Simulation summary

Crystal & Space group & System & Theory & Remark & Result \\
\hline
ZnCu$_{2}$Hf$_{3}$ & P4/mmm, tetragonal & - & DFT (r2SCAN) & doubtful & average volume per atom 17.1 Å^3/atom \\
TiCu$_{4}$Se$_{4}$ & I$\bar{4}$2m, tetragonal & - & DFT (PBEsol) & - & G$_{H}$ 33.69 GPa; Young's modulus (Voigt–Reuss–Hill average) 88.10 GPa; C$_{11}$ 114.3 GPa; C$_{12}$ 52.99 GPa; C$_{13}$ 59.85 GPa \\
RbMg4PAs2 & P4/mmm & on the lattice of CsMg4PAs2 & DFT-LDA & - & computed minimum direct energy gap 1.308 eV \\
RhZrHf$_{2}$ & P4/mmm, tetragonal & - & DFT (r2SCAN) & - & average volume per atom 19.7 Å^3/atom \\
TlHg$_{2}$AgSe$_{2}$S$_{2}$ & Cm, monoclinic & - & optB88-vdW & - & heat of formation -0.14 eV/atom \\
Pt$_{2}$Nb & I4/mmm, tetragonal & - & hybrid DFT (HSE06) & - & C$_{13}$ 175.1 GPa; C$_{33}$ 480.9 GPa; C$_{44}$ 96.11 GPa; Poisson's ratio (Voigt–Reuss–Hill average) 0.351 \\
SiGeO$_{4}$ & Cc, monoclinic & +1.6% biaxial strain in the (001) plane, other dimensions held & DFT (r2SCAN) & doubtful: two programs disagree under PBEsol & mean nearest-neighbor separation 1.639 angstrom; maximum distance from Si to its first-shell neighbors 1.623 angstrom \\
Cu$_{2}$CaP$_{2}$ & I4/mmm, tetragonal & - & DFT (PBEsol) & without LO-TO splitting & highest optical phonon frequency at Γ 377 cm^-1 \\
Sn$_{8}$AuAgIr$_{2}$ & I4/mmm, tetragonal & +2.25% shear strain between [001] and [100] & DFT (r2SCAN) & - & lowest Γ-point phonon frequency excluding acoustic modes (imaginary reported as negative) 55.04 cm^-1 \\
BiAg$_{2}$NaBr$_{3}$Cl$_{3}$ & P1, triclinic & - & DFT (PBEsol) & - & G$_{H}$ 5.37 GPa; Young's modulus (Voigt–Reuss–Hill average) 14.81 GPa; highest zone-center phonon frequency of the computed cell 228.4 cm^-1; formation energy referenced to the R3 phases of NaAg$_{2}$BiBr$_{6}$ and NaAg$_{2}$BiCl$_{6}$ 3.053 meV/atom; Poisson's ratio (Voigt–Reuss–Hill average) 0.379; aggregate compressional wave velocity V$_{P}$ 2.397 km/s \\
α-SrSiO3 & C2/c & -1.6% biaxial strain in the (100) plane & DFT (r2SCAN) & - & E$_{strained}$ − E$_{unstrained}$ 3.967 meV/atom; direction-averaged in-plane stress σ$_{ip}$ (positive for tension) -2.717 GPa \\
Co$_{3}$FeB$_{2}$ & Fmm2, orthorhombic & - & MACE-MPA-0 (machine-learned potential) & - & average volume per atom 8.7 Å^3/atom \\